DFT results

## PdCrTaO6 in P42nm, #102
r2SCAN+U results
hole effective mass m_h* in the (001) plane: 8.3 mₑ
hole eff. mass (c direction): 9.7 mₑ

## wülfingite (Zn(OH)2)
r2SCAN results
hole eff. mass (c direction): 3.9 mₑ
m_h* (∥ b): 6.7 mₑ
hole mass along the a-axis: 6.8 mₑ

## Cs2TlTiBr6 in P-1
r2SCAN+U+rVV10 results
hole mass along an axis tilted 16° from [10−1]: 4.6 mₑ
hole effective mass at 16° from the a axis: 5.3 mₑ
hole mass 9° off the (010) normal: 12 mₑ

## UMoO6 in P21/c
r2SCAN results
hole band mass in a direction inclined at 3° to [001]: 5.1 mₑ
hole mass 3° off the bc-plane normal: 8.1 mₑ
m_h* (∥ b): 18 mₑ

## CdGeAsP in Cc, #9
r2SCAN results
effective hole mass along a direction tilted 19° from the normal to the a–b plane: 0.13 mₑ
m_h* (∥ b): 0.43 mₑ
hole effective mass at 19° from the a axis: 0.47 mₑ

## K2TlInI4 in P2/m
r2SCAN+rVV10 results
effective hole mass along a direction tilted 12° from the normal to the a–b plane: 1.2 mₑ
m_h* (∥ b): 4.2 mₑ
hole effective mass at 12° from the a axis: 4.5 mₑ

## CaMoF6 in C2/m, #12
r2SCAN+U results
m_h* (⊥ bc plane): 40 mₑ

## C15H17N3O2 in P21, #4
r2SCAN+rVV10 results
m_h* (∥ b): 9.7 mₑ
hole mass along an axis tilted 3° from [10−1]: 10 mₑ